DFT results

compound & symmetry & system & method & transition level above valence band (+1/0) [eV] & transition level below conduction band (+1/0) [eV] & transition level above valence band (0/-1) [eV] & transition level below conduction band (0/-1) [eV] \\
\hline
zinc gallium selenide & P$\bar{4}$2m & $\mathrm{Se_{Ga}}$ & HSE06 & 0.86 & 1.31 & 1.23 & 0.94 \\